Computed values

Calculations on the reaction SiH2I2* → SiH2I* + I* on Si-terminated PtSi(011) (axes b < a < c) precovered with 4.4 PF3 per nm² (A = 1.58 nm²) with optB88-vdW//rev-vdW-DF2 (remark: the same calculation in rev-vdW-DF2 missed its lab check on clean surfaces' barriers; the layer has a lower arrangement that the search missed; the surface itself rearranges; the layer rearranges into a higher form than its reference, and a lower one may exist; the search may have missed a lower arrangement of the layer; any barrier to entering the layer is left out) yield a TS energy vs. gas-phase reactant of -0.10 eV.

Calculations on the surface reaction CH$_3$CH$_2$I(ad) → C$_2$H$_5$(ad) + I(ad) on ethylbenzene-modified Ru(0001) (1.3 molecules nm⁻²) (1.59 nm² cell, PhEt: ethylbenzene) with r²SCAN+rVV10//rev-vdW-DF2 (remark: the same calculation in rev-vdW-DF2 missed its lab check on clean surfaces' barriers; any barrier to entering the layer is left out) yield a TS energy vs. gas-phase reactant of -1.02 eV.

Calculations on the loss of one H atom from adsorbed SiH$_3$OCH(CH$_3$)$_2$ to the Si/Ti-terminated Ti$_5$Si$_3$(0001) surface, leaving SiH$_2$OCH(CH$_3$)$_2$* and H* with rev-vdW-DF2 (remark: this method missed its lab check; the saddle has no imaginary mode on a rigid slab; the program warned about an electronic state; the barrier may be too low, as DFT didn't follow the whole path; it probably has a faster way to split; the saddle is mainly another motion than the bond's breaking) yield a TS energy vs. gas-phase reactant of -2.64 eV.

Calculations on CH$_3$CH$_2$OH* → CH$_3$CHOH* + H* on Mo(110) already carrying 10.7 × 10¹⁴ O adatoms/cm² (A = 1.12 nm²) with optB88-vdW//rev-vdW-DF2 (remark: the same calculation in rev-vdW-DF2 missed its lab check on clean surfaces' barriers; the layer has a lower arrangement that the search missed; any barrier to entering the layer is left out) yield a TS energy vs. gas-phase reactant of 0.06 eV.

Calculations on the surface step Ir(acac)3* → Ir(CH$_3$C(O)CC(CH$_3$)O)(acac)2* + H* on a slab of Ir(211) carrying 5.5 preadsorbed CH$_3$ per nm² (1.82 nm² cell, acac: acetylacetonate) with RPBE//rev-vdW-DF2 (remark: any barrier to entering the layer is left out) yield a TS energy vs. gas-phase reactant of 4.00 eV.

With optB88-vdW//rev-vdW-DF2, we obtain for the reaction Co(iPr-amd)2* → Co(CH3CH(CH3)NC(CH3)NC(CH3)CH3)(iPr-amd)* + H* on Co/Si-terminated CoSi(100) precovered with 10.2 H per nm² (1.56 nm² cell, iPr-amd: N,N'-diisopropylacetamidinate) (remark: the same calculation in rev-vdW-DF2 missed its lab check on clean surfaces' barriers; the barrier may be far too high, as the path may not begin at the reactant's lowest pose) a TS energy vs. gas-phase reactant of -1.52 eV and an E$_{TS}$(covered) − E$_{TS}$(clean), both relative to the gas phase of 2.08 eV.

Calculations on the reaction MoH2Cp2* → MoH2(cyclo[CCHCHCHCH])(Cp)* + H* on Si-terminated tetragonal MoSi2(112) precovered with 6.1 Cl per nm² (1.65 nm² cell) with RPBE//rev-vdW-DF2 (remark: the surface itself rearranges; the layer rearranges into a higher form than its reference, and a lower one may exist; the search may have missed a lower arrangement of the layer; may include a further rebuilding of the surface) yield a TS energy vs. gas-phase reactant of 3.91 eV.

Calculations on the dissociation of adsorbed SiH$_2$I$_2$ into adsorbed SiHI$_2$ and H on Ni/Si-terminated NiSi(111) with 5.2 preadsorbed I atoms per nm² (A = 1.16 nm²) with r²SCAN+rVV10//rev-vdW-DF2 (remark: the same calculation in rev-vdW-DF2 missed its lab check on clean surfaces' barriers; the layer rearranges into a higher form than its reference, and a lower one may exist) yield a TS energy vs. gas-phase reactant of 0.36 eV.

Calculations on the reaction Al(iPr-amd)(CH3)2* → Al(CH3)2* + iPr-amd* on Al/Cu-terminated η2-CuAl(001) (axes b < c < a) (iPr-amd: N,N'-diisopropylacetamidinate) with RPBE//rev-vdW-DF2 (remark: the top lies below the separated reactants or products) yield a TS energy vs. gas-phase reactant of 0.92 eV.

Calculations on CH$_3$OH(ads) → CH$_2$OH(ads) + H(ads) on Me-amd-precovered (2.5 nm⁻²) Rh(111) (1.57 nm² cell, Me-amd: N,N'-dimethylacetamidinate) with rev-vdW-DF2 (remark: this method missed its lab check on clean surfaces' barriers; any barrier to entering the layer is left out) yield a TS energy vs. gas-phase reactant of 0.08 eV.

With r²SCAN+rVV10//rev-vdW-DF2, we obtain for hydrogen transfer to the surface (SiH$_3$N(CH$_3$)$_2$* → SiH$_2$N(CH$_3$)$_2$* + H*) on Si-terminated C54-TiSi$_2$(111) with an initial F adatom density of 13.2 nm⁻² (A = 1.36 nm²) (remark: the same calculation in rev-vdW-DF2 missed its lab check on clean surfaces' barriers; the layer has a lower arrangement that the search missed; the barrier may be too high, as the path starts above the reactants' lowest state; the surface itself rearranges; counts from the reactant's rearranged layer; the top may be too high, as its layer is in a higher form than the reactant's; the search may have missed a lower arrangement of the layer; may include a further rebuilding of the surface; the layer is metastable; any barrier to entering the layer is left out) a TS energy vs. gas-phase reactant of -0.47 eV.

Calculations on the HCl* to Cl* + H* step over Si-terminated CoSi$_2$(111) pre-covered by N at 5.4 per nm² (A = 1.12 nm²) with rev-vdW-DF2 (remark: this method missed its lab check on clean surfaces' barriers; the surface itself rearranges; counts from the reactant's rearranged layer; may include a further rebuilding of the surface; the layer is metastable) yield a TS energy vs. gas-phase reactant of -0.05 eV and an E$_{TS}$(covered) − E$_{TS}$(clean), both relative to the gas phase of -0.04 eV.

With r²SCAN+rVV10//rev-vdW-DF2, we obtain for SiCl$_4$(ads) → SiCl$_3$(ads) + Cl(ads) over O-precovered (12.3 per nm²) Ru/Si-terminated RuSi(110) of the CsCl type (A = 0.97 nm²) (remark: the same calculation in rev-vdW-DF2 missed its lab check on clean surfaces' barriers; the layer has a lower arrangement that the search missed; the surface itself rearranges; counts from the reactant's rearranged layer; the search may have missed a lower arrangement of the layer; may include a further rebuilding of the surface; only an estimate, as no saddle converged; DFT didn't follow the whole path) a TS energy vs. gas-phase reactant of 1.66 eV.

Calculations on the reaction W((CH3)3CN)2(N(CH3)2)2* → W((CH3)3CN)2(CH3NCH2)(N(CH3)2)* + H* on Si-terminated tetragonal WSi2(112) with optB88-vdW//rev-vdW-DF2 (remark: the same calculation in rev-vdW-DF2 missed its lab check) yield a TS energy vs. gas-phase reactant of -1.49 eV.

Calculations on the reaction AlH2(Cp)* → AlH(Cp)* + H* on Al-terminated NiAl(100) with rev-vdW-DF2 (remark: this method missed its lab check) yield a TS energy vs. gas-phase reactant of -2.77 eV.

Calculations on Al(CH$_3$)$_3$* → Al(CH$_3$)$_2$* + CH$_3$* on Cl-precovered (6.6 nm⁻²) Al/Co-terminated CoAl(110) (A = 0.91 nm²) with r²SCAN+rVV10//rev-vdW-DF2 (remark: the same calculation in rev-vdW-DF2 missed its lab check on clean surfaces' barriers; the saddle has no imaginary mode on a rigid slab; the energy of spin polarization is rev-vdW-DF2's; the layer rearranges into a higher form than its reference, and a lower one may exist; any barrier to entering the layer is left out; the slab's lower magnetic state isn't used; DFT didn't follow the whole path) yield a TS energy vs. gas-phase reactant of -0.42 eV.